Computed values

crystal	symmetry	functional	result
La2(HPO3)3·H2O	C2/c	r2SCAN	hole effective mass along b 11 m_0
orthorhombic BaMnO(BO₃)	Pnma	r2SCAN+U	atomic volume 12.8 Å3/atom
tetragonal AcMgTlH	P4/nmm	r2SCAN	Vzz(Ac) 8.00 ×10²¹ V/m²; EFG asymmetry parameter η at the Ac site 0.00; Vzz(Mg) -0.38 ×10²¹ V/m²; EFG asymmetry parameter η at the Mg site 0.00; abs(CQ) for Mg 1.83 MHz; highest NQR transition frequency for Mg 0.549 MHz
rhombohedral Co₂AuGe₄	R3̄m	r2SCAN	4p orbital population per Ge atom (occupied states) 2.7; mean energy of the filled germanium 4p states measured from the Fermi level -4.05 eV
Ca2BiO4	Pbam	HSE06	calculated Eg 0.00 eV
C8H14N2O9Sr	C2/c	r2SCAN+rVV10	electron effective mass along the c axis 5.0 m_0; effective mass of electrons along the crystallographic b axis 18 m_0
tetragonal Ba₆MgGa	I4/mmm	r2SCAN	ρλ figure of merit along the worst transport axis 310 ×10⁻¹⁶ Ω m²
hexagonal ordered Cs₂KSb₀.₅As₀.₅	P6̄m2	r2SCAN+rVV10	hole effective mass mh* in the (001) plane 2.3 m_0; mh* along c 2.2 m_0